Computed values

Compound & Symmetry & System & Theory & Remark & Result \\
\hline
LuOBr & Pmmn & - & r2SCAN+D4 & - & net moment 0.0 μB per atom \\
Hf(CN2)2 & Pbcn & - & r²SCAN & - & density 3.80 g/cm³; energy above competing phases 25 meV/atom; cohesive energy 6.45 eV/atom \\
Ti2RuAu & P4/mmm & - & the learned potential PET-MAD, at its own relaxed structure and not DFT's & - & volume in a learned potential, at its own relaxed structure 15.87 Å³ per atom; formation energy in a learned potential, at its own relaxed structures -0.566 eV per atom; energy above rivals in a learned potential, at its own relaxed structures 91 meV per atom \\
Pt3V2Se8 & Pbam & - & HSE06 & - & calculated band gap 0.8 eV \\
FeOCl-type TiNI & - & - & rev-vdW-DF2 & - & energy of formation -1.3 eV per atom \\
LaI$_{3}$ & P6$_{3}$/m & - & r²SCAN & - & electronic permittivity by r2SCAN 5.19 \\
V$_{6}$OsGe & Pm$\bar{3}$ & - & r²SCAN & - & volume 13 Å³ per atom \\
BaMgAs2O7 & P21/c & - & r2SCAN+rVV10 & - & density 4.41 g/cm³; energy above competing phases 12 meV/atom; cohesive energy 4.95 eV/atom \\
YRh$_{2}$Si & R$\bar{3}$m & - & r2SCAN+rVV10 & - & calculated band gap 0.0 eV \\
K$_{2}$Li$_{2}$TiSe$_{4}$ & C222 & - & r²SCAN & - & volume 26 Å³ per atom \\
GdOsH3 & Pm-3m & element: H & a learned potential, harmonic, on a structure that the potential relaxed and DFT didn't & - & lowest optical phonon at Γ (negative if imaginary) by a learned potential 98 cm⁻¹; highest phonon at Γ without the LO shift by a learned potential 1257 cm⁻¹; lowest phonon among the waves that double the cell (negative if imaginary) by a learned potential -27 cm⁻¹; most imaginary phonon (negative, or 0 if there is none) by a learned potential -27 cm⁻¹; top of the phonon spectrum by a learned potential 1505 cm⁻¹ \\
RePt$_{6}$Cu$_{2}$ & P$\bar{3}$m1 & wavelength: 633, thickness: 10 & GGA-PBEsol & - & chroma C* 2; share of sunlight that a flat surface absorbs 25 %; transmittance of daylight through a film 10 nm thick 17 %; width of the hyperbolic range of photon energy 0.00 eV; contrast of the reflectance between polarisations at 633 nm 6 points; mean absorption of a small sphere in water from 400 to 700 nm 12.1 μm² per μm³ \\
CsRb$_{2}$SbO$_{3}$ & P2$_{1}$3 & - & r²SCAN & - & volume 25 Å³ per atom \\
Rb$_{2}$Pt & P6$_{3}$/mmc & - & r2SCAN+rVV10 & - & volume 32 Å³ per atom \\
LiBiSe$_{2}$ & Fd$\bar{3}$m & - & r²SCAN & without LO-TO splitting & top optical phonon 217 cm⁻¹ \\
Cs$_{2}$CdO$_{2}$ & I4/mmm & - & r2SCAN+rVV10 & - & volume 27 Å³ per atom \\